Simulation summary

| Compound | Space group | Case | Functional | Remark | Result |
|---|---|---|---|---|---|
| GaAlCrF6 | C2 | - | r2SCAN+U and HSE06 | - | centre of the most intense infrared absorption band 565 1/cm; highest infrared intensity among the vibrational modes 492 km/mol; total infrared intensity 2779 km/mol; highest longitudinal-optic (LO) polar mode frequency 663 1/cm |
| Bi2Ti4O11 | C2/m | - | r²SCAN | - | bulk modulus (K) 140 GPa |
| caesium tetrathiomolybdate | Pnma | - | r2SCAN and r2SCAN+rVV10 | - | ε(0) 6.5 |
| NdGa3(BO3)4 | R32 | - | r²SCAN | 4f levels left out | calculated smallest direct gap 5.64 eV |
| Ba4Sb2O9 | P63/m | - | r²SCAN | - | highest longitudinal-optic (LO) polar mode frequency 715 1/cm |
| CaSn2Se3 | Immm | positive charge carriers (holes) | HSE06 + SOC | - | Seebeck coefficient S at T = 600 K and doping concentration 1e+18 cm⁻³ 435 μV/K; Seebeck coefficient S at T = 600 K and doping concentration 1e+19 cm⁻³ 246 μV/K; Seebeck coefficient S at T = 600 K and doping concentration 1e+20 cm⁻³ 109 μV/K; Seebeck coefficient S at T = 600 K and doping concentration 1e+21 cm⁻³ 76 μV/K |
| C2H12ClNNa2O8P2 | P21/m | - | r2SCAN+rVV10 | - | Na-projected mean phonon frequency 194 1/cm; C-projected mean phonon frequency 802 1/cm; P-projected mean phonon frequency 612 1/cm; O-projected mean phonon frequency 460 1/cm; N-projected mean phonon frequency 731 1/cm; H-projected mean phonon frequency 1667 1/cm |
| pyrochlore Y2Mn2O7 | - | at 300 K | r2SCAN+U | - | cubic-to-harmonic force ratio in percent at classical thermal displacements 13; percentage of the inverse lifetime of heat-carrying phonons due to four-phonon collisions 14; percentage contribution of tunneling to thermal conductivity 10 |